DFT results

Formula; Case; Method; Remark; E^f at EF of the metal electrode, vs. O2 molecules [eV]; Scavenging energy of this site's O into the electrode onto an inner N site, the displaced N moving towards or into the interface (negative if favorable) [eV]; Oxygen scavenging energy of this site, with the O filling an existing N vacancy of the electrode (negative = favorable) [eV]; Reaction energy for moving this site's oxygen atom to the nearer interface (negative = exothermic) [eV]
an O vacancy in a stack of monoclinic HfO2(010) between TiN(001) electrodes; 9.4 Å from the electrode's outer plane at interface 2, in the monoclinic HfO2, at a site bonded to 4 Hf, 9.4×10¹³ per cm²; LAK; "one site in one model; not checked against measurements"; 6.73; 6.99; 2.29; 1.21